crystal; case; theory; normal stress under 18% tensile strain [GPa]; normal stress under 21% tensile strain [GPa]; normal stress under 24% tensile strain [GPa]; normal stress under 27% tensile strain [GPa]; normal stress under 30% tensile strain [GPa]; normal stress under 33% tensile strain [GPa]
a perfect crystal of fcc Cu; pulled normal to (551) at 0 K with the lateral lattice held and no shear, in its smallest cell, which allows no slip, tension positive; PBEsol; 21.2; 22.1; 22.7; 22.9; 22.9; 23.0